First-principles data

formula; space group; case; functional; result
CoDyC(101) slab; P42/mmc, #131; top layer Dy, then CoC2 and, on the other side, top layer Co, then Dy; r2SCAN meta-GGA; "average surface energy 1.95 J m-2; average of the principal surface stresses (mean of both faces, tension positive) 1.2 N/m"
In3Mg5(111) slab; Fmmm, #69; top layer a half layer of Mg, then In, Mg and In and, on the other side, top layer a half layer of Mg, then In, Mg and Mg; r2SCAN meta-GGA; "average surface energy 0.68 J m-2; average of the principal surface stresses (mean of both faces, tension positive) 1.0 N/m"
MnIr2; Cm; (20-1) surface, ending in 3 Ir over Mn2Ir and, on the other side, ending in Mn2Ir over 3 Ir; r2SCAN meta-GGA; "average surface energy 2.19 J m-2; average of the principal surface stresses (mean of both faces, tension positive) 3.6 N/m"
GaAgGeSe4(110) slab; I-4, #82; top layer Se, then Ge and, on the other side, top layer AgGaSe2, then Se; r²SCAN+rVV10; "average surface energy 0.54 J m-2; occupied surface-state energy referenced to the valence band top 0.11 eV; average of the principal surface stresses (mean of both faces, tension positive) 0.5 N/m"
TbCo4B4; P42/nmc; (001) surface, ending in 2 Co over 2 B and, on the other side, ending in Tb over 2 Co; r2SCAN meta-GGA; "average surface energy 2.25 J m-2; average of the principal surface stresses (mean of both faces, tension positive) 2.5 N/m"
Al3NiZr2(01-12) slab; R-3m, #166; top layer Zr, then 2 Al and, on the other side, top layer NiAl, then Zr; r2SCAN meta-GGA; "average surface energy 2.07 J m-2; average of the principal surface stresses (mean of both faces, tension positive) 1.5 N/m"
U2MnN3(011) slab; Immm, #71; top layer Mn, then N and, on the other side, top layer N, then U; r2SCAN meta-GGA; "average surface energy 1.84 J m-2; average of the principal surface stresses (mean of both faces, tension positive) -0.4 N/m"
AlGaCo2(100) slab; P4/mmm, #123; top layer CoGa, then CoAl and, on the other side, top layer CoAl, then CoGa; r2SCAN meta-GGA; "average surface energy 2.00 J m-2; average of the principal surface stresses (mean of both faces, tension positive) 2.4 N/m"
Zr2Si; I4/mcm; (110) surface, ending in Zr over 2 Si and, on the other side, ending in 2 Zr over Zr; r2SCAN meta-GGA; "average surface energy 2.32 J m-2; average of the principal surface stresses (mean of both faces, tension positive) 1.9 N/m"
V4NiS8(31-2) slab; C2/m, #12; top layer S, then S and 2 V and, on the other side, top layer S, then S and V; r2SCAN meta-GGA; "average surface energy 0.41 J m-2; average of the principal surface stresses (mean of both faces, tension positive) 1.2 N/m"
D022 TaNi3; I4/mmm; (101) surface, ending in Ni over Ta and, on the other side, ending in Ni over Ni and Ta; r2SCAN meta-GGA; "average surface energy 3.10 J m-2; average of the principal surface stresses (mean of both faces, tension positive) 2.4 N/m"
GaLa3(100) slab; Pm-3m, #221; top layer LaGa, then 2 La and, on the other side, top layer 2 La, then LaGa; r2SCAN meta-GGA; "average surface energy 0.79 J m-2; average of the principal surface stresses (mean of both faces, tension positive) 1.4 N/m"
YB2C2; P4/mbm; (100) surface, ending in Y over B and, on the other side, ending in B over C; r2SCAN meta-GGA; "average surface energy 2.42 J m-2; average of the principal surface stresses (mean of both faces, tension positive) 0.2 N/m"
LaIn3; Pm-3m; (100) surface, ending in LaIn over 2 In and, on the other side, ending in 2 In over LaIn; r2SCAN meta-GGA; "average surface energy 0.81 J m-2; average of the principal surface stresses (mean of both faces, tension positive) 1.4 N/m"
InPt2Pu2(110) slab; P4/mbm, #127; top layer a half layer of Pu, then 2 In and, on the other side, top layer a half layer of Pu, then Pt; r2SCAN meta-GGA; "average surface energy 1.24 J m-2; average of the principal surface stresses (mean of both faces, tension positive) 1.1 N/m"
Pt4Si(001) slab; P4/nmm, #129; top layer a half layer of Si, then 2 Pt; r2SCAN meta-GGA; "average surface energy 1.84 J m-2; average of the principal surface stresses (mean of both faces, tension positive) 2.7 N/m"